r2SCAN+rVV10 gives the AlN(0001) surface with 3/4 ML NH2 and 1/4 ML NH3 atop Al, after substitution of Cl for 9.0 NH2 per nm² (1.00 nm² cell) (remark: from a provisional projection; the polar slab has an unscreened field) an initial mean ICOHP of intact Al–N backbonds, surface Al later bonded to 1 added Cl of -5.66 eV and a final-state average ICOHP of the unbroken back bonds to N of surface Al atoms having 1 added Cl neighbors of -5.46 eV. r2SCAN+rVV10 predicts that GaN(0001), with NH2 on three in four of the top Ga atoms and NH3 on the rest, after replacing 5.7 NH2 per nm² by F (1.05 nm² cell) (remark: from a provisional projection; the polar slab has an unscreened field) has an initial mean ICOHP of intact Ga–N backbonds, surface Ga later bonded to 1 added F of -5.63 eV and a final-state average ICOHP of the unbroken back bonds to N of surface Ga atoms having 1 added F neighbors of -5.79 eV.